Calculated properties

Within PBEsol on r2SCAN geometries, one impact of a neutral 50 eV Ar atom on bare Si(100), with buckled dimers (p(2×2)) (incident along the normal, aimed at a point 0.1 Å from the highest Si atom, on a line that passes 0.10 Å from Si at the top and 1.82 Å from Si 1.4 Å below the top, slab at 0 K) (remark: not checked against measurements; a longer run might end differently; one trajectory, not a mean) is found to have a lasting energy change (of the relaxed slab and whatever left it, at rest, over the untouched slab and the free projectile) of 3.49 eV. Cu migration by the vacancy mechanism in Hf (P63/mmc) (on Hf's site, paired with a vacancy of Hf) was studied in r2SCAN, where its magnetic moment of Cu (in the lowest state) equals 0.01 μB, its relaxation volume (in the lowest state) equals -18.5 Å³ and its shortest Cu-Hf distance (in the lowest state) equals 3.00 Å. Within HSE06, C(O) in baddeleyite (zirconia) (charge +2, spin 1, on the O site with 3 Zr at a mean 2.09 Å, about C1 symmetry, nucleus: Zr with 6 O at 2.09 to 2.26 Å and 1 C at 2.37 Å, 2.37 Å from the atom with the most spin) (remark: this charge is never the stable one; the ground state is unsure; the isotropic part lacks core polarization) is found to have an axial ⁹¹Zr hyperfine coupling b (A∥ = a + 2b) of -6.44 MHz. Ruthenium on an iridium site at a coherent twin boundary (CTB) on (111) in cubic Ir (iridium) (Fm3̄m) was studied in r2SCAN (remark: not checked against measurements), where its segregation energy (on the site nearest the fault plane, negative if bound) equals -0.042 eV. HfO₂:Sc (Pca2₁, 12.5% cation-site substitution, 3.12% of O sites vacant for charge balance) (zero pressure, one Hf₂₈Sc₄O₆₂ SQS) was studied in r2SCAN+rVV10 (remark: not checked against measurements), where its lattice constant a equals 5.204 Å, its lattice constant b equals 5.030 Å and its lattice constant c equals 5.055 Å. Within PBE0-D3(BJ)//ωB97X-D3(BJ), gas-phase negative ion formation via e⁻ + SiClI₃ → SiClI₂⁻ + I (remark: not checked against measurements) is found to have a thermochemical threshold energy at 0 K of -0.18 eV. Within transition-state theory on r2SCAN+rVV10, the reaction RuO4 → RuO3* + O* at a full inhibitor layer of CF3COOH (bound by CF3COOH → C2O2F3* + ½ H2; 6.3 per nm²) on bare Ru(0001) (1.57 nm² cell, gas at 10 Pa) (remark: not checked against measurements; from a constrained structure, not a true saddle; the inhibitors move aside, over an unknown barrier; the rate leaves out the wait in a deeper state, so may be far too fast; the top may be a constrained point on the way into the layer; with estimated vibrations) is found to have a log10 of the net rate per site in s⁻¹, ignoring competing reactions (150 °C) of -27.9, a log10 of the net rate per site in s⁻¹, ignoring competing reactions (250 °C) of -22.5 and a log10 of the net rate per site in s⁻¹, ignoring competing reactions (350 °C) of -18.7. the gas-phase reaction P(tBu)3 → P(tBu)2 + tBu was studied in PBE0-D3(BJ), where its bond dissociation enthalpy at 298 K equals 205.6 kJ/mol and its reaction entropy at 298 K and 1 bar equals 238 J/(mol K). Within r2SCAN+rVV10, MgO in the B1 (NaCl) phase ((001) epilayer with +1% biaxial strain, sp. gr. I4/mmm, pseudocubic a ≤ b) (remark: not checked against measurements) is found to have a lattice constant a of 4.229 Å, a lattice constant b of 4.229 Å, a lattice constant c of 4.163 Å and a volume per formula unit of 18.61 Å³. Within rev-vdW-DF2//r2SCAN+rVV10, MoO2Cl2 adsorbed on a full inhibitor layer of 1-hexyne (bound by BuCCH → C6H9* + ½ H2; 5.6 per nm²) on pristine (100) surface of TiN (A = 1.78 nm² per cell) (remark: not checked against measurements) is found to have a molecular adsorption energy (negative if bound) of -0.44 eV. Within r2SCAN, an O atom (bonded to 3 In and 1 Ga; 3.12 Å from the defect) at interstitial H (charge -1; as a hydroxyl; nearest metals Ga at 2.6 Å, In at 2.6 Å, In at 2.6 Å, In at 2.7 Å and In at 3.2 Å) in amorphous InGaO_x (In/Ga = 1/1) (remark: such values missed their lab check; a learned potential made the glass; it may ionize in a larger cell; metals trap two of the electrons, and in HSE06 such forms are almost never as stable as charge +1) is found to have a quadrupole coupling C_Q of ¹⁷O of -2.05 MHz and a field-gradient asymmetry η of 0.45. Within rev-vdW-DF2, benzotriazole adsorbed on W(110), with half a layer of O in threefold hollows (2×1) (coverage 0.88 per nm², intact) is found to have a shortest bond from adsorbate N to surface W of 2.09 Å. [Ni(C₂H₄NO₂)(OH)(H₂O)₃](aq) (octahedral, triplet, ligand bound by 1 amine N and 1 carboxyl O; ligand, in any protonation state: glycinate) was studied in ωB97M-V/SMD//B3LYP-D4 with no outer waters, where its HOMO energy equals -9.146 eV, its LUMO energy (may be a diffuse state) equals 0.650 eV, its continuum solvation energy equals -194.4 kJ/mol and its dipole moment equals 9.73 D. Within a collision-limit estimate on r2SCAN-D4//PBE0-D3(BJ) with Lindemann falloff, the gas-phase reaction Al(CH3)ClF → AlClF + CH3 (remark: not checked against measurements) is found to have a log10 of an upper bound on the rate constant in s⁻¹ (300 °C, in 100 Pa of N2) of -12.5. Within r2SCAN+rVV10, wurtzite Al₀.₇₅Sc₀.₂₅N with Zn on 8.33% of the cation sites and O on 8.33% of the anion sites (zero pressure, one Al₃₂Sc₁₂Zn₄N₄₄O₄ SQS) is found to have a mean Born effective charge of Al (perpendicular to c) of 2.60 e, a mean Born effective charge of Al (along c) of 2.72 e, a mean Born effective charge of Zn (perpendicular to c) of 1.88 e, a mean Born effective charge of Zn (along c) of 1.97 e, a mean Born effective charge of Sc (perpendicular to c) of 3.07 e and a mean Born effective charge of Sc (along c) of 3.30 e. Within r2SCAN+rVV10//rev-vdW-DF2, the reaction NiCp2* → Ni(cyclo[CCHCHCHCH])(Cp)* + H* on Ni/Si-terminated NiSi(111) precovered with 1.9 (Cp) per nm² (in-plane cell area 1.54 nm²) (remark: the same calculation in rev-vdW-DF2 missed its lab check on clean surfaces' barriers; any barrier to entering the layer is left out) is found to have an energy of the transition state relative to the gas-phase reactant of -0.45 eV. Within PBEsol, Be on Al's site in L12 Al3Sc (Pm-3m) (remark: not checked against measurements) is found to have a change in formation energy at a hydrostatic volume change of -1.5% of -50 meV, a change in formation energy at a hydrostatic volume change of +1.5% of 48 meV, a change in formation energy at -2% biaxial strain in the (001) plane in the most favourable orientation of -110 meV, a change in formation energy at +2% biaxial strain in the (001) plane in the most favourable orientation of 97 meV, a change in formation energy at -1% strain under uniaxial stress along [100] in the most favourable orientation of -22 meV and a change in formation energy at +1% strain under uniaxial stress along [100] in the most favourable orientation of 20 meV. Within PBEsol ΔSCF on r2SCAN+rVV10 geometries, a Si atom (in C6H18N3Si; bonded to 3 N, and to O of the surface) of reacted SiH(NMe2)3 (split into C6H18N3Si (on O) and H (on Ga)) on am-InGaZnO₄ with a surface OH concentration of 6.9 per nm² (0.86 nm⁻² coverage) (remark: its lab check passed, but had no case like this; one small patch, and a learned potential made the glass; the surface is metastable, as it has a lower form; other products may be lower) is found to have a core-level Si 2p3/2 binding energy (from the vacuum level of the adsorbate-free surface, calibrated to one measured line) of 106.26 eV. A Zn atom (bonded to 5 O at 1.95 to 2.46 Å) in amorphous In-Ga-Zn oxide (In:Ga:Zn = 2:1:2) (defect-free, quenched sample 4) was studied in HSE06 on r2SCAN geometries (remark: such values missed their lab check; a learned potential made the glass), where its quadrupole coupling C_Q of ⁶⁷Zn equals -22.2 MHz. tetragonal Be₁₂Nb (I4/mmm) (r2SCAN-relaxed structure) was studied in r2SCAN with spin–orbit coupling + Boltzmann transport with a constant relaxation time (remark: the same calculation in r2SCAN missed its lab check on Hall coefficients for a constant mean free path), where its ordinary weak-field Hall coefficient at 295 K (negative if electron-like) (field along a) equals 4.43 ×10⁻¹⁰ m³/C, its ordinary weak-field Hall coefficient at 295 K (negative if electron-like) (field along c) equals 9.26 ×10⁻¹⁰ m³/C and its ordinary weak-field Hall coefficient at 295 K (negative if electron-like) (averaged over directions) equals 6.04 ×10⁻¹⁰ m³/C. W(B) in cubic BN (boron nitride) (F4̄3m) (charge state +1, 2 unpaired electrons, free-carrier scattering neglected, defect concentration 1 × 10²⁰ cm⁻³) was studied in HSE06 (partly with r2SCAN force constants) + T-matrix and Boltzmann transport (remark: the same calculation in r2SCAN missed its lab check on dopants that give free carriers; the defect's scattering is probably a little low; leaves out scattering by the defect's spin or reorientation; from a small supercell, whose images affect the defect strongly), where its mean phonon-defect scattering rate from the force-constant change alone (3 THz) equals 0.61 ns⁻¹, its mean phonon-defect scattering rate from the force-constant change alone (4 THz) equals 2.2 ns⁻¹, its mean phonon-defect scattering rate from the force-constant change alone (6 THz) equals 19 ns⁻¹, its mean phonon-defect scattering rate from the force-constant change alone (8 THz) equals 180 ns⁻¹, its mean phonon-defect scattering rate from the force-constant change alone (12 THz) equals 180 ns⁻¹ and its mean phonon-defect scattering rate from the force-constant change alone (16 THz) equals 130 ns⁻¹. Mo segregated at the Σ5 (310)[001] symmetric tilt grain boundary in fcc Rh (solute coverage of one atom per 0.91 nm²) was studied in RPBE (remark: only its sign in r2SCAN was checked against measurements), where its Rice-Wang change in the work of separation per solute atom (negative if embrittling) (solute at its most stable site on either fracture surface) equals -0.12 eV. the Br⁻ + MoBr(CO)₄⁺ ion-pair channel of gas-phase MoBr₂(CO)₄ under electron impact was studied in ωB97M-V//ωB97X-D3(BJ) (remark: not checked against measurements; a ground state's spin is unsure), where its thermochemical threshold energy at 0 K equals 7.33 eV. Within B2GP-PLYP-D3(BJ)//ωB97X-D3(BJ), gas-phase RhBr(CO)₃ fragmenting into Rh(CO)₃ and atomic bromine (remark: not checked against measurements) is found to have a bond dissociation energy at 0 K of 3.18 eV.